DFT results

amorphous Ru80P20, without spin by r2SCAN meta-GGA (remark: a learned potential made the glass) -> mean net atomic charge of P from Bader analysis -0.18 e, mean net atomic charge of Ru from Bader analysis 0.04 e